DFT results

Formula & Symmetry & Theory & Heat of formation [eV atom⁻¹] \\
\hline
MgCu$_{2}$GeSeTe$_{3}$ & Cm, no. 8 & PBEsol & -0.28 \\
Pt$_{2}$CuAl & Fm$\bar{3}$m, no. 225 & SCAN & -0.81 \\
Zr$_{4}$CdSiC$_{2}$ & P$\bar{6}$m2, no. 187 & PBEsol & -0.73 \\
double perovskite LiLa$_{2}$NbO$_{6}$ & - & MACE-MPA-0 (machine-learned potential) & -3.18 \\